| Compound | System | Theory | ⟨d(O-W)⟩ to the surface before the kick [Å] | Atoms-in-molecules (AIM) charge on the kicked O before the impulse [e] | Average QTAIM charge of the W atoms directly bonded to it before the impulse [e] |
|---|---|---|---|---|---|
| initially bare W(110), then modified (added O: 14.2 per nm²) | recoil ejection of O from the surface, kick along the outward normal to the O atom, which has 3 O-W bonds to the surface and is outermost, 0.85 nm² cell at 0 K | r²SCAN | 2.05 | -0.96 | 0.93 |